First-principles data

* gas-phase protolysis Cu(P(CH3)3)Cp + HCl → Cu(P(CH3)3)Cl + CpH: ωB97M-V//ωB97X-D3(BJ) (remark: this method missed its lab check on activation energies) enthalpy of activation at 298 K (singlet pathway, from separated reactants) 4.2 kJ/mol
* protonolysis channel of the gas-phase PtCl2(CO)2 + (CH3)2NNH2 reaction leading to Pt(CH3N(CH3)NH)Cl(CO)2 + HCl: PBE0-D3(BJ)//ωB97X-D3(BJ) (remark: the same calculation in ωB97M-V missed its lab check on activation energies) enthalpy of activation at 298 K (singlet pathway, from separated reactants) 128.0 kJ/mol